DFT results

RhPt2Si in C2/m
functional: DFT-PBEsol
E_form: -0.58 eV atom⁻¹

BaS3Sn in R-3c, rhombohedral
functional: DFT-HSE06
computed band gap: 0.74 eV

delafossite CuAlO2 in R-3m, +2% biaxial strain in the (10-10) plane
functional: HSE06+BSE
spectral position of the lowest-energy bright exciton: 3.543 eV
n at 589 nm including e–h interaction: 2.466

AuBa4Mg2PtSn4 in Imm2, orthorhombic
functional: HSE12s
volume: 33.4 Å³ per atom

Pb2SeTe in R-3m, rhombohedral
functional: DFT-r2SCAN
lowest zone-center optical phonon frequency (negative if imaginary): 14.38 1/cm

Ca4ZnAl in P4/mmm
functional: PET-OMat-S (machine-learned potential)
single-crystal elastic constant C44: 21.35 GPa
polycrystalline Poisson's ratio ν (Hill average): 0.206
longitudinal acoustic velocity (polycrystalline average): 4.620 km s⁻¹
polycrystalline shear wave velocity: 2.810 km s⁻¹
Debye temperature from elastic constants: 295.1 K

S4TiZr in Imma, orthorhombic
functional: PET-OMAD-S (machine-learned potential)
E_form: -1.45 eV atom⁻¹

I4InK3 in I4/mmm, tetragonal, +2% uniaxial strain parallel to [100]
functional: DFT (LDA)
volume: 40.1 Å³ per atom

InSr4Zn in P4/mmm, tetragonal
functional: MACE-MPA-0 (machine-learned potential)
E_form: -0.22 eV atom⁻¹

Cs4SeTe in P4/mmm, tetragonal
functional: DFT-PBEsol
E_form: -1.06 eV atom⁻¹

W2N in P63/mmc, -0.8% biaxial strain in the (0001) plane
functional: OFR2
density of states within about 0.2 eV of the Fermi energy: 0.582 states/eV per atom
energy relative to the unstrained structure: 3.822 meV/atom
mean in-plane stress σ∥ (positive = tensile): -6.122 GPa

BeCd2Te3 in P3m1, +1.2% biaxial strain in the (0001) plane
functional: PBEsol+D3(BJ)
energy relative to the unstrained structure: 1.867 meV/atom
mean in-plane stress σ∥ (positive = tensile): 0.932 GPa